Computed values

crystal	symmetry	functional	result
Nb5Mn3	P4/mmm	r2SCAN	unscreened plasma energy of free electrons 4.83 eV; least unscreened plasma energy over polarisations 3.64 eV; lowest plasmon 10.88 eV; sunlight absorbed by an opaque piece 36 %; daylight through a 10 nm film 10 %; width of hyperbolic range 0.00 eV
LaCe2O4Br	P2/m	r2SCAN+U	energy above hull 48 meV/atom; density 5.96 g/cm³
ScPd2In3	Pmc21	r2SCAN	permittivity at 633 nm (ε1) -8.7; permittivity at 633 nm (ε2) 26
Co2Si-type distrontium germanide	-	r2SCAN	gap slope with pressure -28.2 meV/GPa; theoretical gap slope with log volume 0.84 eV; theoretical least direct gap slope with log volume 0.84 eV; hydrostatic bulk modulus 29.7 GPa
WPd3Pt4	I4/mmm	r2SCAN	colour CIELAB (L*) 84; colour CIELAB (a*) 4; colour CIELAB (b*) 1; colour CIELAB (C*) 4
Sc4MnPt5	P4/mmm	r2SCAN	nearest neighbours (Mn–Pt) 2.75 Å; nearest neighbours (Sc–Pt) 2.80 Å
Na3Gd2(BO3)3	Amm2	r2SCAN	volume 11.4 Å³/atom
TaW3	P2/m	r2SCAN	elastic constant (C11) 435 GPa; elastic constant (C12) 216 GPa; elastic constant (C13) 214 GPa; elastic constant (C22) 464 GPa; elastic constant (C23) 200 GPa; elastic constant (C33) 466 GPa
C5H9NO5Rh	P-1	r2SCAN+rVV10	electrons per atom (filled shells, C 2p) 2.5; band centre from the valence band top (filled shells, C 2p) -6.87 eV; electrons per atom (filled shells, O 2p) 4.7; band centre from the valence band top (filled shells, O 2p) -5.45 eV
Sc6SbP2Se3	C2/m	r2SCAN	interband ε2 (3 eV) 8.2; interband ε2 (5 eV) 9.2
C4H12N10O8	P-1	r2SCAN+rVV10	electron density of states mass 10 m_e; effective density of conduction states at 300 K 8e+20 per cm³; distance to the next conduction band 0.09 eV; hole mass 4.4 m_e; hole density of states mass 4.7 m_e; effective density of valence states at 300 K 2.6e+20 per cm³
AcNiTcO6	P312	r2SCAN+U shifted to the HSE06 gap	theoretical onset above band gap 0.03 eV; onset of direct absorption at 10 per μm 2.00 eV; direct absorption at 589 nm 15 per μm; efficiency of an ideal solar cell 0.5 μm thick by direct absorption 31.6 %